At the SCAN level, intermetallic W9Cu (Cmmm, No. 65) shows a calculated band gap E_g of 0.00 eV.

According to HSE06, intermetallic MgSc2Ir (P4/mmm, No. 123) has a calculated band gap E_g of 0.00 eV.

According to r2SCAN, intermetallic ReRh5Ni2 (I4/mmm, No. 139) (external pressure of 8 GPa) has a calculated band gap E_g of 0.00 eV.

At the PBEsol level, Ge2LaPtSi (I4mm, No. 107) shows a calculated band gap E_g of 0.00 eV.

According to r2SCAN, intermetallic Mg5Pd4Pt (P4/mmm, No. 123) (under +2.25% shear between [100] and [001]) has a calculated band gap E_g of 0.00 eV.

At the QSGW level, yttrium scandium indium oxide (Y2ScInO6) (R-3, No. 148) shows a calculated band gap E_g of 6.90 eV.

At the DD-RSH-CAM level, nickel zinc oxide (Ni3ZnO7) (R-3, No. 148) (under biaxial strain of -1% in the (0001) plane) shows a calculated band gap E_g of 3.20 eV.

According to SG4, Cd2GeO4 (I-42d) has a calculated band gap E_g of 1.09 eV. In the lab, Cd2GeO4 (amorphous) shows an optical gap of 3.4 eV.